Computed values

According to PBEsol+D3, In3AlGa2Sb6 in P31m (remark: doubtful: it includes the strain energy of another functional's geometry) has an energy of mixing ΔE_mix (reference states: InGaSb2 and InAlSb2, both in space group P3m1) of 1.302 meV atom⁻¹.